DFT-r2SCAN gives CaSn2O2(PO4)2 [Fddd] a K_0 of 125 GPa.
DFT-r2SCAN gives Mg3Sb [I4/mmm] an EFG V_zz (Sb) of 2.93 ×10²¹ V/m², a (V_xx − V_yy)/V_zz at the Sb site of 0.00, an abs(C_Q) for Sb of 38.4 MHz and a maximum antimony nuclear quadrupole resonance (NQR) frequency of 11.5 MHz.
DFT-r2SCAN predicts that ZnNb2Hf2 [I4/mmm] has a D(E_F) of 1.04 per eV per atom.
DFT-r2SCAN predicts that PuMgCuSe3 [P2_1/m] has a Pu-site μ_spin magnitude (incl. SOC) of 4.69 μ_B and a net spin moment with SOC of 4.86 μB per formula unit.
DFT-r2SCAN gives CaLaNi [Cmcm] a modulus of elasticity in shear of 11.3 GPa, a Young's modulus E of 30.2 GPa, a Poisson ratio of 0.34, a crystal density of 4.46 g/cm^3, a bulk modulus of elasticity of 29.5 GPa and an A^U of 1.4.
DFT-r2SCAN predicts that Cu4KS3 [P4/mmm] has an interband contribution to ε_2 at 0.5 eV of 7.0, an interband contribution to ε_2 at 0.75 eV of 2.0, an interband contribution to ε_2 at 1 eV of 2.4, an interband contribution to ε_2 at 1.25 eV of 1.8, an interband contribution to ε_2 at 1.5 eV of 2.8 and an interband contribution to ε_2 at 2 eV of 1.0.
r2SCAN+rVV10 shifted to the HSE06 gap predicts that SnAgSbSe3 [P2_1/m] has a computed absorption onset relative to the band gap of 0.23 eV, a direct-transition absorption onset at α = 10 × 10⁴ cm⁻¹ of 1.53 eV, an α_dir(589 nm) of 47 per μm and an ideal solar cell efficiency η (thickness L = 0.5 μm, direct absorption) of 24.1 %.
r2SCAN+U predicts that ordered K0.5Li0.5NpCl4 [P-1] has a nearest-neighbour Li–Cl distance of 2.56 angstrom, a nearest-neighbour Np–Cl distance of 2.71 angstrom and a nearest-neighbour K–Cl distance of 3.04 angstrom.
r2SCAN+rVV10 predicts that Tl3CuO2 [Pnnm] has a N(E_F) with SOC of 0.007 per eV per atom.
DFT-r2SCAN gives LaAu2AlSn [P4/nmm] an EFG V_zz (La) of 3.95 ×10²¹ V/m², a (V_xx − V_yy)/V_zz at the La site of 0.00, an abs(C_Q) for La of 19.7 MHz, a maximum lanthanum nuclear quadrupole resonance (NQR) frequency of 4.22 MHz, an EFG V_zz (Al) of -0.79 ×10²¹ V/m² and a (V_xx − V_yy)/V_zz at the Al site of 0.00.
DFT-r2SCAN predicts that Zr2SbS [R3m] has a ⟨q_Bader⟩(Zr) of 1.51 e, a ⟨q_Bader⟩(Sb) of -1.25 e and a ⟨q_Bader⟩(S) of -1.76 e.
DFT-r2SCAN predicts that NbFe [Pm-3m] has a niobium 4d density of states at the Fermi energy per eV per niobium atom of 0.83 and an iron 3d density of states at the Fermi energy per eV per iron atom of 0.64.
DFT-r2SCAN predicts that RbBF4 [Cmcm] has a computed energy gap of 8.44 eV.
r2SCAN + SOC predicts that NH4ZnBr3 [P1] has a spin-splitting energy ΔE (VB) of 2 meV, a linear-in-k valence-band spin-splitting parameter of 0.06 eV Å and a magnitude of the conduction-band spin splitting of 0.00 meV.
r2SCAN+U predicts that CaCrP2O8 [C2/m] has a VBM offset between the two spin channels of 0.20 eV and a fully spin-polarised energy range at the bottom of the conduction band of 2.35 eV.
r2SCAN+rVV10 predicts that KCaSbI6 [P312] has an enthalpy of formation of -1.13 eV per atom.